DFT results

Bi2ScAlO6 (P4/mmm, No. 123), at 1.5 GPa
functional: DFT-PBEsol
CBM effective mass: 0.16 mₑ

BaCaTi2O6 (P4/mmm), +4.5% biaxial strain in the (110) plane
functional: DFT-PBE
CBM effective mass: 0.62 mₑ

ordered Ge1.5Si1.5N4 (P-6, No. 174), +3% equibiaxial strain in (0001)
functional: GLLB-SC
CBM effective mass: 0.34 mₑ

W2Mo2S7Se, sheet, +2% biaxial strain in its plane
functional: DFT-PBEsol
CBM effective mass: 0.35 mₑ

V2O5 (Cm, No. 8)
functional: DFT-PBE
CBM effective mass: 5.13 mₑ

LaYSc2O6 (Pm, No. 6), at 3 GPa
functional: WC
CBM effective mass: 1.08 mₑ

Ba3SrTa2O9 (P-3m1)
functional: DFT (LDA)
CBM effective mass: 0.74 mₑ

Li6CdO4 (P42/nmc)
functional: DFT-PBE
CBM effective mass: 0.53 mₑ

Pb2HfSnO6 (I4mm, No. 107)
functional: mBJ
CBM effective mass: 0.37 mₑ

ordered Hf0.25Zr0.75S2 (P1, No. 1), -2.4% strain applied along the [100] axis
functional: DFT-PBE
CBM effective mass: 0.63 mₑ

K2WO4 (C2/m)
functional: DFT-PBEsol
CBM effective mass: 0.58 mₑ

ordered W0.5Mo0.5O3 (Pmc2_1, No. 26), +1.5% equibiaxial strain in (001)
functional: vdW-DF-C09
CBM effective mass: 0.97 mₑ

Sr2NiMoO6 (I4/m), +3% uniaxial strain along [100]
functional: DFT-r2SCAN
remark: doubtful
CBM effective mass: 1.27 mₑ

RbNiF3 (Pm-3m, No. 221)
functional: DFT-PBE
CBM effective mass: 2.32 mₑ

LuVO4 (P2_1, No. 4), cell parameters taken from LuNbO4
functional: PW91
CBM effective mass: 2.30 mₑ

NiAs-type BaO, -0.8% strain applied along the [1-100] axis
functional: vdW-DF
remark: doubtful
CBM effective mass: 0.55 mₑ
measured: unstrained BaO (phase not stated): electron mass = 0.59 m_e (600 K, Hall mobility)